DFT results

N at the symmetric [1-100] tilt grain boundary with (11-21) boundary plane in hcp Ru, one solute atom per 0.84 nm² by RPBE (remark: only its sign in r2SCAN was checked against measurements) -> Rice-Wang change in work of separation per solute atom, solute at its most stable site on either fracture surface (negative if embrittling) -2.18 eV
F at a Σ = 11 (113)[1-10] symmetric tilt GB in body-centred cubic Mo, one solute atom per 0.99 nm² by RPBE (remark: only its sign in r2SCAN was checked against measurements) -> Rice-Wang change in work of separation per solute atom, solute at its most stable site on either fracture surface (negative if embrittling) -3.37 eV
Cl-for-W substitution at the CSL interface of tetragonal WSi2(110) and TiN(111) (Ti-terminated), one solute atom per 0.71 nm², matched at 4:9 surface cells, rotated by 0.2°, TiN strained by 1.2% and 0.4% by r2SCAN (remark: this method missed its lab check; an idealized interface, with no sites tried inside the TiN; the conductor would break within itself first) -> Δ(2γ_int) per solute atom in the Rice-Wang model, solute on the WSi2 fracture surface (negative = embrittling) -3.52 eV, change in work of separation per unit area, solute on the WSi2 fracture surface -0.80 J/m²
Mg impurity in the Σ17 (410)/[001] symmetrical tilt grain boundary of fcc Cu, one solute atom per 0.79 nm² by PBEsol (remark: only its sign in r2SCAN was checked against measurements) -> Rice-Wang change in cleavage work per impurity atom (negative when embrittling), impurity left in place on cleavage 0.17 eV
interfacial H in the Rh(111)/bcc-Ta(110) coincidence-lattice supercell, one solute atom per 0.75 nm², matched at 6:5 surface cells, rotated by 19.5°, Ta strained by -0.4% and -2.4% by r2SCAN (remark: this method missed its lab check; an idealized interface, with no sites tried inside the Ta; the host has moments that may be an artifact; the conductor would break within itself first) -> free-surface minus interface segregation energy per solute atom (Rice-Wang, negative = embrittling), with the solute on the Ta fracture surface -1.20 eV, change in the Griffith work of interfacial separation due to the solute (solute on the Ta fracture surface) -0.26 J/m²
Cl at the Σ5 (001) twist boundary in face-centred cubic Rh, one solute atom per 0.72 nm² by PBEsol (remark: only its sign in r2SCAN was checked against measurements) -> Rice-Wang change in work of separation per solute atom, solute at its most stable site on either fracture surface (negative if embrittling) -3.68 eV
S_Si at the (110) twin boundary of MnP-type NiSi, one solute atom per 0.68 nm² by r2SCAN (remark: not checked against measurements; the fracture surfaces are metastable) -> Rice-Wang change in work of separation per solute atom, solute at its most stable site on either fracture surface (negative if embrittling) -2.33 eV, ΔW_sep (solute at its lowest-energy fracture-surface site) -0.55 J/m², FS segregation energy of the solute from a substitutional site in bulk NiSi, minimum-energy site on either fracture surface (negative = bound) -2.63 eV
C at the coincidence interface of Al(111) with Al2-terminated α-Al2O3(0001), one solute atom per 0.83 nm², matched at 3:1 surface cells, rotated by 30°, Al2O3 strained by 2.8% and 2.8% by r2SCAN (remark: this method missed its lab check; an idealized interface, with no sites tried inside the Al2O3; the interface's composition is only metastable; a lower, rearranged form isn't counted; the fracture surfaces are metastable; the conductor would break within itself first) -> free-surface minus interface segregation energy per solute atom (Rice-Wang, negative = embrittling), with the solute on the Al fracture surface 0.41 eV, change in the Griffith work of interfacial separation due to the solute (solute on the Al fracture surface) 0.08 J/m²
O interstitial located at the Sigma 11 (113)[1-10] symmetric tilt boundary in fluorite NiSi2, one solute atom per 0.72 nm² by PBEsol (remark: not checked against measurements) -> Rice-Wang change in cleavage work per impurity atom (negative when embrittling), impurity left in place on cleavage -0.59 eV
H_i at the C54-TiSi2(001)/TiN(111) CSL interface (Ti-terminated TiN), one solute atom per 1.38 nm², matched at 7:19 surface cells, rotated by 4.2°, TiN strained by -3.1% and -3.6%, with a the shortest axis and c the longest by r2SCAN (remark: this method missed its lab check; an idealized interface, with no sites tried inside the TiN; may not be fully relaxed; the host has moments that may be an artifact; the interface was relaxed in a higher electronic state; the conductor would break within itself first) -> Δ(2γ_int) per solute atom in the Rice-Wang model, solute on the TiSi2 fracture surface (negative = embrittling) 0.31 eV, change in work of separation per unit area, solute on the TiSi2 fracture surface 0.04 J/m²
Ag at the Cu(111)/Ta-terminated rock-salt TaN(111) coincidence interface, one solute atom per 0.72 nm², matched at 13:9 surface cells, rotated by 13.9°, TaN strained by -2.3% and -2.3% by PBEsol (remark: the same calculation in r2SCAN missed its lab check; an idealized interface, with no sites tried inside the TaN; the partner has distorted; the conductor would break within itself first) -> Δ(2γ_int) per solute atom in the Rice-Wang model, solute on the TaN fracture surface (negative = embrittling) -0.69 eV
Cu substituting for Ir at the Σ5 (310)[001] symmetric tilt grain boundary in IrAl with the CsCl structure, one solute atom per 0.85 nm² by PBEsol (remark: not checked against measurements) -> Rice-Wang change in cleavage work per impurity atom (negative when embrittling), impurity left in place on cleavage -0.16 eV
Si at the Cu(111)/bilayer graphene coincidence interface, one solute atom per 0.66 nm², matched at 12:13 surface cells, rotated by 16.1°, graphene strained by -1.5% and -1.5% by r²SCAN+rVV10 (remark: the same calculation in r2SCAN missed its lab check; an idealized interface, with no sites tried inside the graphene) -> strengthening/embrittling energy per solute atom in the Rice-Wang model (solute on the cleaved graphene face, embrittling when negative) 5.07 eV, change in the work of separation per area (solute on the graphene fracture surface) 1.23 J/m²
H at the Ru(0001)/TiN(111) coincidence interface with Ti-terminated TiN, one solute atom per 1.01 nm², matched at 16:13 surface cells, rotated by 13.9°, TiN strained by 0.3% and 0.3% by RPBE (remark: the same calculation in r2SCAN missed its lab check; an idealized interface, with no sites tried inside the TiN; the conductor would break within itself first) -> Δ(2γ_int) per solute atom in the Rice-Wang model, solute on the TiN fracture surface (negative = embrittling) -1.09 eV
H segregated to the coincidence interface between Ru(0001) and O-terminated alpha-quartz SiO2(0001), one solute atom per 0.82 nm², matched at 13:4 surface cells, rotated by 13.9°, SiO2 strained by -0.9% and -0.9% by r2SCAN (remark: this method missed its lab check; an idealized interface, with no sites tried inside the SiO2; the fracture surfaces are metastable; the bare oxygen-rich face may have a lower form) -> free-surface minus interface segregation energy per solute atom (Rice-Wang, negative = embrittling), with the solute on the Ru fracture surface -0.27 eV, change in the Griffith work of interfacial separation due to the solute (solute on the Ru fracture surface) -0.05 J/m²
As_Si at the (113) twin boundary in C54 TiSi2, one solute atom per 0.72 nm², with a the shortest axis and c the longest by r2SCAN (remark: not checked against measurements; the fracture surfaces are metastable) -> Rice-Wang change in cleavage work per impurity atom (negative when embrittling), impurity left in place on cleavage -1.01 eV, change in the Griffith work of interfacial separation due to the solute (solute left at the site where cleavage finds it) -0.23 J/m², surface segregation energy from a substitutional site in bulk TiSi2, solute left at its as-cleaved site (negative if bound) -1.21 eV
Si substituting for Al at the coincidence interface of NiAl(110) with two sheets of graphene, one solute atom per 1.04 nm², matched at 9:20 surface cells, rotated by 30°, graphene strained by 0.8% and -1.2% by rev-vdW-DF2 (remark: the same calculation in r2SCAN missed its lab check; an idealized interface, with no sites tried inside the graphene) -> Δ(2γ_int) per solute atom in the Rice-Wang model, solute on the NiAl fracture surface (negative = embrittling) 0.02 eV
H at the coincidence interface of Ru(0001) with Ti(0001), one solute atom per 1.01 nm², matched at 16:13 surface cells, rotated by 13.9°, Ti strained by 2.2% and 2.2% by r2SCAN (remark: this method missed its lab check; an idealized interface, with no sites tried inside the Ti; the conductor would break within itself first) -> free-surface minus interface segregation energy per solute atom (Rice-Wang, negative = embrittling), with the solute on the Ti fracture surface -0.38 eV, change in the Griffith work of interfacial separation due to the solute (solute on the Ti fracture surface) -0.06 J/m²
chlorine substituting for nickel at the Σ9 (221)[1-10] symmetric tilt grain boundary in CsCl-type NiAl, one solute atom per 0.74 nm² by RPBE (remark: not checked against measurements; the fracture surfaces are metastable; a lower, rearranged form isn't counted; the cut leaves faces that lie above the crystal's plain ones) -> Rice-Wang change in cleavage work per impurity atom (negative when embrittling), impurity left in place on cleavage -4.24 eV
B substituting for Si at the Σ11 (113)[1-10] symmetric tilt grain boundary in fluorite CoSi2, one solute atom per 0.94 nm² by PBEsol (remark: not checked against measurements; the fracture surfaces are metastable) -> Rice-Wang change in work of separation per solute atom, solute at its most stable site on either fracture surface (negative if embrittling) 0.04 eV
interstitial C at the coincidence interface of NiAl(110) with Ta-terminated WC-type TaN(0001), one solute atom per 1.51 nm², matched at 13:20 surface cells, rotated by 16.1°, TaN strained by 1.5% and -0.6% by PBEsol (remark: the same calculation in r2SCAN missed its lab check; an idealized interface, with no sites tried inside the TaN; a lower, rearranged form isn't counted; the conductor would break within itself first) -> Δ(2γ_int) per solute atom in the Rice-Wang model, solute on the TaN fracture surface (negative = embrittling) 0.00 eV
interstitial O at the coincidence interface of C54 TiSi2(001) with Si-terminated 3C-SiC(111), one solute atom per 0.59 nm², matched at 3:7 surface cells, rotated by 10.7°, SiC strained by 1.6% and 1%, with a the shortest axis and c the longest by RPBE (remark: the same calculation in r2SCAN missed its lab check; an idealized interface, with no sites tried inside the SiC) -> Δ(2γ_int) per solute atom in the Rice-Wang model, solute on the TiSi2 fracture surface (negative = embrittling) -1.12 eV
silicon at the commensurate interface between Cu(111) and the Ta-terminated (0001) surface of trigonal Ta2N, one solute atom per 0.72 nm², matched at 13:9 surface cells, rotated by 13.9°, Ta2N strained by -1.2% and -1.2% by RPBE (remark: the same calculation in r2SCAN missed its lab check; an idealized interface, with no sites tried inside the Ta2N; the conductor would break within itself first) -> Δ(2γ_int) per solute atom in the Rice-Wang model, solute on the Ta2N fracture surface (negative = embrittling) 0.00 eV
Sc-site Ag at the [001] symmetric tilt Σ5 (210) boundary in the L1₂ intermetallic Al3Sc, one solute atom per 1.12 nm² by RPBE (remark: not checked against measurements) -> Rice-Wang change in cleavage work per impurity atom (negative when embrittling), impurity left in place on cleavage -0.15 eV
P substituting for Al at the coincidence interface of RuAl(110) with Ti-terminated TiN(111), one solute atom per 1.64 nm², matched at 13:21 surface cells, rotated by 11.3°, TiN strained by 1.7% and -1.2% by PBEsol (remark: the same calculation in r2SCAN missed its lab check; an idealized interface, with no sites tried inside the TiN; the conductor would break within itself first) -> Δ(2γ_int) per solute atom in the Rice-Wang model, solute on the RuAl fracture surface (negative = embrittling) 0.11 eV
zinc at the coincidence-lattice interface of rhodium (111) with the (0001) face of β-phase Si3N4, one solute atom per 1.56 nm², matched at 25:3 surface cells, rotated by 30°, Si3N4 strained by 2% and 2% by PBEsol (remark: the same calculation in r2SCAN missed its lab check; an idealized interface, with no sites tried inside the Si3N4; includes a transfer of charge that parted faces wouldn't have) -> Δ(2γ_int) per solute atom in the Rice-Wang model, solute on the Si3N4 fracture surface (negative = embrittling) 0.94 eV
O interstitial at the (112)[1-10] symmetric tilt GB in C11b WSi2, one solute atom per 0.82 nm² by r2SCAN (remark: not checked against measurements) -> Rice-Wang change in work of separation per solute atom, solute at its most stable site on either fracture surface (negative if embrittling) -2.95 eV, ΔW_sep (solute at its lowest-energy fracture-surface site) -0.58 J/m², free-surface segregation energy ΔE_seg^FS in WSi2, relative to the solute on an interstitial bulk site, for the most stable site on either fracture surface (negative = segregation favored) -4.97 eV
interstitial F at the coincidence interface of Al-terminated θ-CuAl2(001) with two sheets of graphene, one solute atom per 1.08 nm², matched at 3:20 surface cells, rotated by 15°, graphene strained by 3.5% and -0.4% by r²SCAN+rVV10 (remark: the same calculation in r2SCAN missed its lab check; an idealized interface, with no sites tried inside the graphene) -> Δ(2γ_int) per solute atom in the Rice-Wang model, solute on the CuAl2 fracture surface (negative = embrittling) -0.05 eV, change in work of separation per unit area, solute on the CuAl2 fracture surface -0.01 J/m²
Mg at the Mo(110)/TiN(111) coincidence interface with Ti-terminated TiN, one solute atom per 0.98 nm², matched at 14:13 surface cells, rotated by 0.8°, TiN strained by 0.2% and -2.7% by r2SCAN (remark: this method missed its lab check; an idealized interface, with no sites tried inside the TiN) -> free-surface minus interface segregation energy per solute atom (Rice-Wang, negative = embrittling), with the solute on the Mo fracture surface -1.19 eV, change in the Griffith work of interfacial separation due to the solute (solute on the Mo fracture surface) -0.19 J/m²
fluorine at the coincidence-lattice interface of copper (111) with the (0001) face of β-phase Si3N4, one solute atom per 0.50 nm², matched at 9:1 surface cells, rotated by 0°, Si3N4 strained by -0.3% and -0.3% by RPBE (remark: the same calculation in r2SCAN missed its lab check; an idealized interface, with no sites tried inside the Si3N4; the conductor would break within itself first; the fracture surfaces are metastable) -> free-surface minus interface segregation energy per solute atom (Rice-Wang, negative = embrittling), with the solute on the Cu fracture surface 0.07 eV
magnesium at the coincidence-lattice interface of molybdenum (110) with the (0001) face of β-phase Si3N4, one solute atom per 1.05 nm², matched at 15:2 surface cells, rotated by 19.5°, Si3N4 strained by 3.6% and 1.5% by PBEsol (remark: the same calculation in r2SCAN missed its lab check; an idealized interface, with no sites tried inside the Si3N4; the fracture surfaces are metastable) -> free-surface minus interface segregation energy per solute atom (Rice-Wang, negative = embrittling), with the solute on the Mo fracture surface 0.03 eV
Pb at the Σ9 (221)[1-10] symmetric tilt grain boundary in fcc Al, one solute atom per 0.96 nm² by RPBE (remark: only its sign in r2SCAN was checked against measurements) -> Rice-Wang change in cleavage work per impurity atom (negative when embrittling), impurity left in place on cleavage -1.05 eV